Calculated properties

gas-phase reaction CH3C(CH2)NCH2 → CH2CCH2 + CH2NH by r²SCAN+rVV10//PBE0-D3(BJ) (remark: not checked against measurements) → reaction enthalpy at 298 K 150.8 kJ/mol
gas-phase reaction SiH3OCH(CH2N(CH3)2)(CH3) → SiH3OC(CH2)(CH3) + HN(CH3)2 by r²SCAN+rVV10//PBE0-D3(BJ) (remark: not checked against measurements) → reaction enthalpy at 298 K 69.8 kJ/mol
gas-phase ligand exchange Al(CH3CH(CH3)O)(CH3)2 + BH3 → AlH(CH3CH(CH3)O)(CH3) + BH2CH3 by ωB97M-V//ωB97X-D3(BJ) (remark: not checked against measurements) → enthalpy of reaction at 298 K -11.4 kJ/mol, ΔG<sub>rxn</sub> (100 °C, 1 bar) -14.0 kJ/mol, ΔG<sub>rxn</sub> (200 °C, 1 bar) -15.0 kJ/mol, ΔG<sub>rxn</sub> (300 °C, 1 bar) -16.0 kJ/mol, ΔG<sub>rxn</sub> (400 °C, 1 bar) -17.0 kJ/mol
the gas-phase protolysis Ru(C2H5)Cp(CO)2 + H2O2 → Ru(OOH)Cp(CO)2 + C2H6 by ωB97M-V//ωB97X-D3(BJ) (remark: this method missed its lab check on transition metals' reaction enthalpies) → enthalpy of reaction at 298 K -18.5 kJ/mol, ΔG<sub>rxn</sub> (100 °C, 1 bar) -16.9 kJ/mol, ΔG<sub>rxn</sub> (200 °C, 1 bar) -16.3 kJ/mol, ΔG<sub>rxn</sub> (300 °C, 1 bar) -15.6 kJ/mol, ΔG<sub>rxn</sub> (400 °C, 1 bar) -14.9 kJ/mol
the gas-phase oxidative addition Ru(cod)(CO)2 + SiH4 → RuH(SiH3)(cod)(CO)2, cod: 1,5-cyclooctadiene by PW6B95-D3(BJ)//ωB97X-D3(BJ) (remark: the same calculation in ωB97M-V missed its lab check on transition metals' reaction enthalpies; the path may end in a higher isomer of the product) → enthalpy of reaction at 298 K -111.9 kJ/mol
the gas-phase reaction TeHI → Te + HI by PBE0-D3(BJ) (remark: not checked against measurements; spin-orbit coupling is treated only roughly) → reaction enthalpy at 298 K 147.5 kJ/mol, reaction entropy at 298 K and 1 bar 97 J/(mol K)
the gas-phase reaction MoO2Br2 + Si(CH3)(OSiH3)3 → MoO2(CH3)Br + SiBr(OSiH3)3, second reactant: a molecular model of a methyl; surface modeled: a low-k organosilicate by r²SCAN-D4//ωB97X-D3(BJ) (remark: not checked against measurements) → enthalpy of reaction at 298 K 47.3 kJ/mol
gas-phase abstraction Rh(Me-amd)(CO)2 + H → Rh(CH3NC(CH3)NCH2)(CO)2 + H2, Me-amd: N,N'-dimethylacetamidinate by r²SCAN-D4//ωB97X-D3(BJ) (remark: the same calculation in ωB97M-V missed its lab check on transition metals' reaction enthalpies) → enthalpy of reaction at 298 K -89.8 kJ/mol
the gas-phase reaction CH3C(O)OH + Si(OCH3)(OSiH3)3 → Si(OH)(OSiH3)3 + CH3OC(CH3)O, second reactant: a molecular model of a methoxy group; surface modeled: silica by PW6B95-D3(BJ)//ωB97X-D3(BJ) (remark: not checked against measurements) → enthalpy of reaction at 298 K -10.9 kJ/mol
the gas-phase reaction Ta(NtBu)(NMe2)3 + H2 → Ta(NtBu)H(NMe2)2 + HNMe2 by r²SCAN-D4//PBE0-D3(BJ) (remark: not checked against measurements) → reaction enthalpy at 298 K 88.2 kJ/mol
gas-phase reaction SiEt4 + H2S → SiEt3(SH) + C2H6 by r²SCAN-D4//PBE0-D3(BJ) (remark: not checked against measurements) → reaction enthalpy at 298 K -75.3 kJ/mol
gas-phase reaction GaI3 + HF → GaFI2 + HI by CCSD(T)//PBE0-D3(BJ) → reaction enthalpy at 298 K 50.1 kJ/mol
the gas-phase reaction AlH(N(CH3)2)2 → AlH2(N(CH3)2) + CH3NCH2 by CCSD(T)//PBE0-D3(BJ) (remark: the same calculation in ωB97M-V missed its lab check) → reaction enthalpy at 298 K 165.8 kJ/mol
the gas-phase ligand exchange MoO2Cl2 + Al(C2H5)3 → MoO2(C2H5)Cl + Al(C2H5)2Cl by CCSD(T)//ωB97X-D3(BJ) (remark: not checked against measurements) → enthalpy of reaction at 298 K -67.4 kJ/mol
gas-phase reaction AlH2(NEtMe) → AlH3 + MeN=CHMe by r²SCAN-D4//PBE0-D3(BJ) (remark: not checked against measurements) → reaction enthalpy at 298 K 173.3 kJ/mol
the gas-phase reaction NHNH → NHN + H by r²SCAN-D4//PBE0-D3(BJ) (remark: not checked against measurements) → reaction enthalpy at 298 K 243.1 kJ/mol
gas-phase reaction Cu(thd)2 + H2 → CuH(thd) + Hthd, thd: 2,2,6,6-tetramethyl-3,5-heptanedionato by PBE0-D3(BJ) (remark: not checked against measurements) → reaction enthalpy at 298 K 133.6 kJ/mol, reaction entropy at 298 K and 1 bar 91 J/(mol K)
gas-phase oxidative addition of NH<sub>3</sub> to Rh(CH<sub>2</sub>CHCH<sub>2</sub>)(CO) to form RhH(CH<sub>2</sub>CHCH<sub>2</sub>)(NH<sub>2</sub>)(CO) by CCSD(T)//ωB97X-D3(BJ) (remark: the same calculation in ωB97M-V missed its lab check on transition metals' reaction enthalpies) → enthalpy of reaction at 298 K 2.4 kJ/mol
gas-phase reaction Rh(CH2CHCH2)3 → Rh(CH2CHCH2) + CH2CHCH2CH2CHCH2 by r²SCAN+rVV10//PBE0-D3(BJ) (remark: not checked against measurements) → reaction enthalpy at 298 K 260.4 kJ/mol
gas-phase reaction SiI4 + NH3 → SiI3(NH2) + HI by CCSD(T)//PBE0-D3(BJ) → reaction enthalpy at 298 K 8.9 kJ/mol
gas-phase reaction WOCl → WCl + O by r²SCAN+rVV10//PBE0-D3(BJ) (remark: not checked against measurements) → reaction enthalpy at 298 K 733.4 kJ/mol
the gas-phase reaction Co(EtCp)2 → Co + [CH3][CH2][C]1[CH][CH][CH][CH]1[CH]1[CH][CH][CH][C]1[CH2][CH3] by ωB97M(2)//PBE0-D3(BJ) (remark: not checked against measurements; far from the other functionals; a ground state's spin is unsure) → reaction enthalpy at 298 K 549.2 kJ/mol
gas-phase reaction Al(CH3CH(CH2)CH3)2(acac) → Al(CH3C(O)CHC(CH2)O)(CH3CH(CH2)CH3) + CH3CH(CH3)CH3, acac: acetylacetonate by r²SCAN+rVV10//PBE0-D3(BJ) (remark: not checked against measurements) → reaction enthalpy at 298 K 100.0 kJ/mol
vapor-phase conversion of AlH(CH<sub>3</sub>)<sub>2</sub> and AlI<sub>3</sub> into Al(CH<sub>3</sub>)<sub>2</sub>I and AlHI<sub>2</sub> by exchange of ligands by PW6B95-D3(BJ)//ωB97X-D3(BJ) (remark: not checked against measurements) → enthalpy of reaction at 298 K -19.6 kJ/mol
gas-phase reaction GeH3Ph → GeH2 + C6H6 by ωB97M-V//PBE0-D3(BJ) (remark: not checked against measurements) → reaction enthalpy at 298 K 126.5 kJ/mol, ΔG<sub>r</sub> at 298 K and 1 bar 89 kJ/mol, ΔG<sub>r</sub> at 500 K and 1 bar 62 kJ/mol, ΔG<sub>r</sub> at 700 K and 1 bar 36 kJ/mol
gas-phase abstraction Ru(EtCp)(dmpd) + CH3 → Ru(cyclo[C(CHCH3)CHCHCHCH])(dmpd) + CH4, dmpd: 2,4-dimethylpentadienyl by PW6B95-D3(BJ)//ωB97X-D3(BJ) (remark: the same calculation in ωB97M-V missed its lab check on transition metals' reaction enthalpies) → enthalpy of reaction at 298 K -71.5 kJ/mol
homogeneous gas reaction WO<sub>2</sub>Cl<sub>2</sub> + SiH<sub>2</sub> → WO<sub>2</sub>(SiH<sub>2</sub>Cl)Cl (bond insertion) by r²SCAN-D4//ωB97X-D3(BJ) (remark: the same calculation in ωB97M-V missed its lab check on transition metals' reaction enthalpies) → enthalpy of reaction at 298 K -209.0 kJ/mol
gas-phase ligand exchange CuI + SiH3N(CH3)2 → Cu(N(CH3)2) + SiH3I by CCSD(T)//ωB97X-D3(BJ) (remark: not checked against measurements) → enthalpy of reaction at 298 K 154.1 kJ/mol
gas-phase silylation reaction RhCl3 + Si2H6 → Rh(SiH3)Cl2 + SiH3Cl by CCSD(T)//ωB97X-D3(BJ) (remark: not checked against measurements; a ground state's spin is unsure; a large T1 diagnostic) → enthalpy of reaction at 298 K -181.7 kJ/mol
the gas-phase reaction HF + Si(NH2)4 → NH3 + SiF(NH2)3, second reactant: a molecular model of an amino group; surface modeled: silicon nitride by CCSD(T)//ωB97X-D3(BJ) (remark: not checked against measurements) → enthalpy of reaction at 298 K -92.0 kJ/mol
vapor-phase conversion of InF<sub>3</sub> and AlH(CH<sub>3</sub>)<sub>2</sub> into InHF<sub>2</sub> and Al(CH<sub>3</sub>)<sub>2</sub>F by exchange of ligands by PBE0-D3(BJ)//ωB97X-D3(BJ) (remark: not checked against measurements) → enthalpy of reaction at 298 K -179.8 kJ/mol
the gas-phase reaction GeCl3(NMe2) → GeHCl3 + MeN=CH2 by PBE0-D3(BJ) (remark: not checked against measurements) → reaction enthalpy at 298 K 126.5 kJ/mol, reaction entropy at 298 K and 1 bar 164 J/(mol K)